{"formula": "shorted MIM capacitor with a wurtzite AlN(0001) dielectric and Ir(001) electrodes", "case": "8 cation planes thick, fcc Ir strained to fit the film, abrupt single-domain model, at the interface that the polarization points toward", "xc": "r²SCAN+rVV10", "remark": "not checked against measurements", "areal density of contacts from the film's Al to the electrode's Ir [per nm²]": 17.2, "shortest length of contacts from the film's Al to the electrode's Ir [Å]": 2.54, "mean length of contacts from the film's Al to the electrode's Ir [Å]": 2.70}